Compound	Functional	Volumetric mass density [g cm⁻³]	Energy relative to the most stable decomposition products [meV per atom]	Cohesive energy [eV per atom]
ilmenite O<sub>3</sub>SnZn	r2SCAN+rVV10	6.81	47	4.49